Calculated properties

- 16H polytype of CdI2 in P63mc, sheet, 2 layers: PET-MAD-S 1.6+D3(BJ) (machine-learned potential) cleaving energy 0.23 J/m^2
- Mo3W2S2Se8 in Cm, freestanding sheet, 1 layer: rVV10 cleaving energy 0.46 J/m^2
- PdPt3S8 in R-3m, freestanding sheet, 1 layer: PET-MAD-S 1.6+D3(BJ) (machine-learned potential) cleaving energy 0.48 J/m^2
- ScPoBr in Pmmn, freestanding sheet, 1 layer: PET-MAD-S 1.6+D3(BJ) (machine-learned potential) cleaving energy 0.25 J/m^2